Computed values

We ran r2SCAN+rVV10 on Cs<sub>2</sub>LiGaI<sub>6</sub> (Imm2, No. 44) and found that its calculated minimum direct band gap is 1.51 eV.
When BaCaSi (Pnma, No. 62) is calculated with SCAN, the calculated minimum direct band gap is 0.45 eV.